Calculated properties

At the ωB97X-D3(BJ) level, the transition state of the gas-phase reaction MoO2Br2 + C6H5OH → MoO2(OC6H5)Br + HBr (singlet path; second reactant: a molecular model of a phenolic hydroxyl; surface modeled: an oxidised carbon mask, or a resist) shows a breaking Mo–Br bond length of 2.91 Å, an order of the breaking molybdenum-bromine bond from Mayer analysis of 0.44, a breaking H–O bond length of 1.33 Å, an order of the breaking hydrogen-oxygen bond from Mayer analysis of 0.26, a length of the developing molybdenum–oxygen bond of 1.99 Å and a Mayer's bond order for the nascent molybdenum-oxygen bond of 0.60.
At the ωB97X-D3(BJ) level, gaseous MoBr2(CO)4⁻ (doublet, anion of: dibromotetracarbonylmolybdenum) shows a centre-to-ligand Mo–Br distance of 2.608 Å, a center-to-ligand d_min(Mo–C) of 2.001 Å, a max. central atom-ligand distance d(Mo-C) of 2.047 Å, a Br-Mo-Br bond angle of 100 deg, a smallest Br–Mo–C valence angle of 87 deg and a maximum Br–Mo–C valence angle of 173 deg.